Computed values

formula	space group	system	functional	remark	result
inverse Heusler Fe2CoAl	-	(110) surface, 8.0 Å film	HSE06 hybrid DFT	-	net spin moment 1.8 μB per atom
CaMg2PAs	#156	neutral Ca vacancy, 45-atom cell, from the pure elements	DFT (PBEsol)	-	formation enthalpy 5.1 eV
Na3Tl2Br5	C2/m	neutral Br vacancy (6-fold site), 30-atom cell	r2SCAN meta-GGA	-	total spin moment m_s of the cell 1 Bohr magnetons; maximum local spin moment 0.132 Bohr magnetons
palladium tin sulfide (PdSnS)	#29	(010) surface, 12.2 Å film	SCAN+rVV10	doubtful: this method may have relaxed the cell to another structure than the given one	CBM depth below vacuum 4.3 eV